NiSn$_{2}$O$_{5}$ (space group No. 194) was studied in r²SCAN+U+rVV10, where its calculated band gap equals 0.00 eV.

Ta$_{2}$NiC$_{2}$ (space group No. 139) was studied in r²SCAN, where its calculated band gap equals 0.00 eV.